InAsTe₃ (P2₁/m)
functional: r²SCAN+rVV10
density: 6.30 g/cm³
energy above competing phases: 25 meV/atom
cohesive energy: 2.82 eV/atom

CaMg(PO4)F (C2/c)
functional: r²SCAN
density: 3.26 g/cm³
energy above competing phases: -6 meV/atom
cohesive energy: 5.66 eV/atom
experiment: density 3.24 g/cm³ (isokite)

Y₄Te₇ (P4̄2m)
functional: r²SCAN+rVV10
density: 6.29 g/cm³
energy above competing phases: 38 meV/atom
cohesive energy: 4.67 eV/atom
states at Fermi level: 0.13 per eV per atom

Ca₂SiSe₄ (Pnma)
functional: r²SCAN+rVV10
density: 3.61 g/cm³
energy above competing phases: 8 meV/atom
cohesive energy: 4.41 eV/atom

Mg₆Rh₅Cu (Immm)
functional: r²SCAN
density: 6.79 g/cm³
energy above competing phases: -6 meV/atom
cohesive energy: 3.89 eV/atom
states at Fermi level: 0.39 per eV per atom

Cu₂InS₃ (Cc)
functional: r²SCAN
density: 4.72 g/cm³
energy above competing phases: -4 meV/atom
cohesive energy: 3.71 eV/atom
states at Fermi level: 0.49 per eV per atom

orthorhombic AgInS₂
functional: r²SCAN+rVV10
density: 4.91 g/cm³
energy above competing phases: -9 meV/atom
cohesive energy: 3.55 eV/atom
experiment: AgInS2 (chalcopyrite, I-42d): density 5 g/cm³ (low-temperature form)

Th₂C (Fd3̄m)
functional: r²SCAN
density: 10.51 g/cm³
energy above competing phases: 52 meV/atom
cohesive energy: 6.74 eV/atom
states at Fermi level: 0.84 per eV per atom

SrSi₆ (Cmcm)
functional: r²SCAN
density: 3.15 g/cm³
energy above competing phases: 105 meV/atom
cohesive energy: 4.33 eV/atom
states at Fermi level: 0.26 per eV per atom

Rb₃ScNb₂O₈ (P3̄m1)
functional: r²SCAN
density: 4.14 g/cm³
energy above competing phases: 18 meV/atom
cohesive energy: 5.80 eV/atom

La₂NiSb (Pnma)
functional: r²SCAN
density: 6.78 g/cm³
energy above competing phases: -21 meV/atom
cohesive energy: 4.69 eV/atom
states at Fermi level: 0.27 per eV per atom

HfNb₅C₆ (C2/m)
functional: r²SCAN
density: 8.66 g/cm³
energy above competing phases: 4 meV/atom
cohesive energy: 7.74 eV/atom
states at Fermi level: 0.33 per eV per atom

Zr₃PbN (Cmcm)
functional: r²SCAN
density: 8.69 g/cm³
energy above competing phases: -12 meV/atom
cohesive energy: 5.95 eV/atom
states at Fermi level: 0.44 per eV per atom

KAg₂SbS₄ (I222), without spin polarization
functional: r²SCAN
density: 4.09 g/cm³
cohesive energy: 3.11 eV/atom

Sc4As3S (Pm-3m)
functional: r²SCAN
density: 4.57 g/cm³
energy above competing phases: 4 meV/atom
cohesive energy: 5.21 eV/atom
states at Fermi level: 0.24 per eV per atom

Bi₄O₄Se₃ (Amm2)
functional: rev-vdW-DF2
density: 8.62 g/cm³
energy above competing phases: 39 meV/atom

LaCu6Ag6 (Immm)
functional: r²SCAN
density: 9.33 g/cm³
energy above competing phases: 52 meV/atom
cohesive energy: 3.46 eV/atom
states at Fermi level: 0.36 per eV per atom

Sc₃Zn₃O (Fd3̄m)
functional: r²SCAN
density: 5.40 g/cm³
energy above competing phases: -8 meV/atom
cohesive energy: 4.00 eV/atom
states at Fermi level: 0.51 per eV per atom

NiGeTeO₆ (P312)
functional: r²SCAN+U
density: 6.18 g/cm³
energy above competing phases: 19 meV/atom

SrY₂Cu₂O₆ (I4/mmm)
functional: r²SCAN+U
density: 5.94 g/cm³
energy above competing phases: 126 meV/atom

Ba2Rh2Sn (Immm)
functional: r²SCAN
density: 7.38 g/cm³
energy above competing phases: 52 meV/atom
cohesive energy: 4.09 eV/atom
states at Fermi level: 0.88 per eV per atom

LaCrO3 (Pnma)
functional: r²SCAN+U
density: 6.73 g/cm³
energy above competing phases: -127 meV/atom
experiment: density 6.7 g/cm³

Ba(O₂)₃ (C2/c)
functional: r²SCAN
density: 3.40 g/cm³
energy above competing phases: 76 meV/atom
cohesive energy: 3.56 eV/atom

tetragonal Fe₃B (I4̄)
functional: r²SCAN
density: 7.50 g/cm³
energy above competing phases: 38 meV/atom
cohesive energy: 5.19 eV/atom
states at Fermi level: 0.50 per eV per atom
experiment: density 7.3 g/cm³ (tetragonal)